First-principles data

1. alpha-aluminum oxide, F on the O site (F(O)), charge 0, spin 1/2, about C2 symmetry, nucleus: O with 4 Al at 1.82 to 2.03 Å, 1.99 Å from the atom with the most spin, mean of 2 alike: hybrid DFT (HSE06) (remark: this charge is never the stable one) net p spin on the atom (in its PAW sphere) 0.043 electrons
2. AlN (aluminum nitride), Al monovacancy (V(Al)), charge -2, spin 1/2, about Cs symmetry, nucleus: N with 3 Al at 1.79 to 1.80 Å, 3.48 Å from the atom with the most spin, mean of 2 alike: hybrid DFT (HSE06) net p spin on the atom (in its PAW sphere) 0.021 electrons
3. monoclinic hafnia, Ni on the Hf site (Ni(Hf)), charge +2, spin 1, about C1 symmetry, nucleus: O with 3 Hf at 2.14 to 2.20 Å, 2.58 Å from the atom with the most spin: hybrid DFT (HSE06) (remark: a lower, rearranged state exists) net p spin on the atom (in its PAW sphere) 0.638 electrons
4. sinoite (disilicon dinitride oxide), Al–H defect pair (Al(Si)–H(i)), charge -1, spin 1/2, about C1 symmetry, nucleus: N with 3 Si at 1.71 to 1.74 Å, 2.55 Å from the atom with the most spin: hybrid DFT (HSE06) (remark: this charge is never the stable one) net p spin on the atom (in its PAW sphere) 0.021 electrons
5. α-quartz silica [P3221], H–O defect pair (H(i)–O(i)), charge 0, spin 1/2, about C1 symmetry, nucleus: O with 2 Si at 1.60 to 1.61 Å, 2.32 Å from the atom with the most spin: hybrid DFT (HSE06) net p spin on the atom (in its PAW sphere) 0.053 electrons
6. β-silicon nitride, N antisite on the Si site (N(Si)), charge +2, spin 1/2, about Cs symmetry, nucleus: N with 2 Si at 1.72 Å, with the most spin: hybrid DFT (HSE06) net p spin on the atom (in its PAW sphere) 0.512 electrons
7. beta-gallium(III) oxide, N–vacancy defect pair (N(O)–V(Ga)), charge +3, spin 1/2, on the Ga site with 4 O at a mean 1.84 Å and the O site with 3 Ga at a mean 1.91 Å, about Cs symmetry, nucleus: O with 1 N at 1.32 Å, 1.32 Å from the atom with the most spin: hybrid DFT (HSE06) net p spin on the atom (in its PAW sphere) 0.114 electrons
8. BN [F-43m], vacancy of B next to a vacancy of N, charge -1, spin 1/2, about Cs symmetry, nucleus: N with 3 B at 1.47 to 1.49 Å, 2.74 Å from the atom with the most spin, mean of 2 alike: hybrid DFT (HSE06) net p spin on the atom (in its PAW sphere) 0.069 electrons